First-principles data

When NiPtCo6Fe6 (P4mm) (-0.5% equibiaxial strain in (100)) is calculated with PBE, the cell volume per atom is 11.8 A^3/atom.
When ordered MnSe0.75Te0.25 (Pmm2) (-3.6% uniaxial strain parallel to [100]) is calculated with PBE, the net magnetization is 0.00 Bohr magnetons per atom.
We ran PBEsol on ordered Y2Ga0.5Al0.5As3 (P3m1) and found that its cell volume per atom is 29.3 A^3/atom.
When ZnPd2Ti (Fm-3m) is calculated with MS2, the average DOS within approximately ±0.2 eV of the Fermi level is 0.677 states/eV per atom and the average electron speed at the Fermi level is 4.131 10⁵ m/s.